DFT results

A neutral Sn self-interstitial (Snᵢ) in Zr₅AlSn₃ (P6₃/mcm, hexagonal) (36-atom cell, from the pure elements) was studied in PET-OMAD-S (machine-learned potential), where its formation energy E_f equals 3.65 eV.